We ran r²SCAN on rhombohedral LaGa3O6 [R3] and found that its net magnetization is 0.0 μB/atom.
We ran r²SCAN on orthorhombic LaHfCoSi [Amm2] and found that its calculated density is 8.00 g/cm^3, its formation energy with respect to competing phases is 116 meV per atom, its cohesive energy of the solid is 5.44 eV/atom and its density of states at the Fermi energy is 0.62 per eV per atom.
When monoclinic PdIn2GeTe5 [P2_1] is calculated with r2SCAN+rVV10, the E_f is -0.3 eV/atom.
We ran r2SCAN+rVV10 on triclinic IrTaNbO7 [P1] and found that its E_f is -2.3 eV/atom.
When monoclinic vanadium diarsenide (VAs2) [C2/m] is calculated with r2SCAN+rVV10, the net magnetization is 0.0 μB/atom.
When trigonal Ag4WTe4 [P-3m1] is calculated with r2SCAN+rVV10, the E_f is 0.1 eV/atom.
We ran r²SCAN on the rhombohedral Sn2V3S6 (11-20) surface [R-3] (remark: perhaps lowered by a distortion) and found that its E_surf is 0.4 J/m^2.
When rhombohedral Mo2(BO3)F3 [R32] is calculated with r²SCAN, the G is 50 GPa and the Young modulus is 133 GPa.